{"compound": "tantalum molybdenum nitride Ta2MoN3", "space_group": "P-6, hexagonal", "method": "PBE", "V/N [Å³ per atom]": 11.4}
{"compound": "thallium titanium chromium oxide Tl2Ti7Cr2O19", "space_group": "C2/m, monoclinic", "method": "PBE+U", "V/N [Å³ per atom]": 12.6}
{"compound": "hafnium tin oxide HfSnO4", "space_group": "I41/a, tetragonal", "method": "r²SCAN", "V/N [Å³ per atom]": 11.2}
{"compound": "eta-Mo6Ni6C", "method": "PBE", "V/N [Å³ per atom]": 12.4}
{"compound": "palladium cobalt silicide PdCo3Si4", "space_group": "Pm, monoclinic", "method": "PBE", "V/N [Å³ per atom]": 12.5}
{"compound": "barium zirconium titanium oxide Ba3ZrTi2O9", "space_group": "P4mm, tetragonal", "method": "r²SCAN", "V/N [Å³ per atom]": 13.5}
{"compound": "niobium silicide NbSi", "space_group": "Cmmm, orthorhombic", "method": "PBE", "V/N [Å³ per atom]": 16.0}
{"compound": "Ga3InAs3Sb", "space_group": "Cm", "method": "GFN1-xTB (tight binding)", "V/N [Å³ per atom]": 25.4}
{"compound": "TaNbO5", "space_group": "P2/m", "system": "at 20 GPa", "method": "PBE", "V/N [Å³ per atom]": 11.5}
{"compound": "Ca4Al6O12S", "space_group": "I-43m", "method": "SevenNet-l3i5+D3(BJ) (machine-learned potential)", "V/N [Å³ per atom]": 16.0}
{"compound": "ordered Cs0.5Rb0.5Cl", "space_group": "R-3m, rhombohedral", "method": "PBE", "V/N [Å³ per atom]": 40.9}
{"compound": "SnGe2TiO8", "space_group": "Cmm2, orthorhombic", "method": "PET-MAD-S 1.6 (machine-learned potential)", "V/N [Å³ per atom]": 10.3}
{"compound": "indium aluminum oxide InAlO3", "space_group": "Pm-3m, cubic", "method": "LAK", "V/N [Å³ per atom]": 10.0}
{"compound": "ordered In0.25Ga0.25Al0.5Sb0.25As0.75", "space_group": "Pm, monoclinic", "system": "at a pressure of 3 GPa", "method": "LDA", "V/N [Å³ per atom]": 24.0}
{"compound": "TaVCN", "space_group": "P4/mmm", "method": "PBEsol", "V/N [Å³ per atom]": 9.8}
{"compound": "ordered PbZr0.5Ti0.5O3", "space_group": "Fm-3m, cubic", "method": "r²SCAN", "V/N [Å³ per atom]": 13.3}